Computed values

- amorphous HfO2 with 6.7 OH groups/nm², F atom (bonded to Hf of the surface; accepting an H bond from O) of reacted HF (split into F (on Hf) and H (on O)), surface coverage 0.84 nm⁻²: r2SCAN+rVV10 (remark: one small patch, and a learned potential made the glass; other products may be lower) bond length F-Hf (to the surface) 2.00 Å, hydrogen-bond length from H to its acceptor (accepted from O) 1.97 Å, height above the adsorbate-free surface's top heavy atom -1.7 Å